Calculated properties

Task: estimate the r²SCAN+SOC result for Zr₂Ni₃Sn₂ [R3m].
Answer: electronic density of states near the Fermi level (within about 0.4 eV) 0.485 states/eV per atom

Task: estimate the r²SCAN result for Ga replacing Cd (site 3 of 3) in Cd₃Zn₂S₃Te₂ [Cm] (site fraction 1/9) (remark: doubtful: the moment doesn't fit the electron count, so bands are partly filled on this k-mesh).
Answer: net magnetic moment of the simulation cell (spin only) 0.778 μB and largest atomic spin magnetic moment 0.201 μB

Q: What does SOGGA give for Cd replacing Pd (next to 4 Cr and 8 Pd) in VCrPd₆ [P4/mmm] (site fraction 1/24)?
A: The electronic density of states near the Fermi level (within about 0.4 eV) is 0.954 states/eV per atom, the spin polarization near EF is 62.47 %, the net magnetic moment of the simulation cell (spin only) is 15.62 μB and the largest atomic spin magnetic moment is 3.132 μB.

Q: What does r²SCAN give for a (001)-oriented surface of YZr₂N₃ [I4/mmm] (film thickness 7.0 Å)?
A: The electronic density of states near the Fermi level (within about 0.2 eV) is 0.227 states/eV per atom.